Calculated properties

[DD-PBE0 on HSE06 geometries] alpha-Al2O3 (R-3c), Ni on Al's site, charge -2, spin 1/2, about C1 symmetry, nucleus: Al with 6 O at 1.81 to 2.07 Å, 2.76 Å from the atom with the most spin (remark: the sign means little, as η is near 1): ²⁷Al quadrupolar coupling constant = 2.93 MHz